Simulation summary

* Ca substituting for Hf paired with an O vacancy at the 180° domain wall on (010) in polar orthorhombic (Pca2₁) Hf$_{0.5}$Zr$_{0.5}$O$_{2}$, with the tetragonal pattern reversed and the polar layers in register, which is locally Pbca, cations ordered in planes that alternate along c, charge 0, defect at (0, 0, 0) and (0.25, -0.25, 0.25) of the non-polar parent's cell, 3-fold O site, one defect per 53 Å² of wall: r2SCAN+rVV10 shortest bond of Ca (at its best place at the wall) 2.16 Å, Bader charge of Ca (at its best place at the wall) 1.57 e, shortest bond of Ca (in its preferred domain) 2.16 Å, Bader charge of Ca (in its preferred domain) 1.57 e
* Ca in place of Ga at the 180° domain wall on (10-10) in wurtzite GaN, the zigzag inversion boundary IDB*, charge -1, one defect per 99 Å² of wall: r2SCAN+rVV10 shortest bond of Ca (at its best place at the wall) 2.19 Å, Bader charge of Ca (at its best place at the wall) 1.44 e, shortest bond of Ca (in its preferred domain) 2.21 Å, Bader charge of Ca (in its preferred domain) 1.43 e